Simulation summary

Q: What does MACE-MPA-0 (machine-learned potential) give for FeCoSi (Pnma) (+1.2% biaxial strain in the (010) plane)?
A: The strain energy per atom is 2.909 meV/atom and the average in-plane stress (tensile positive) is 3.379 GPa.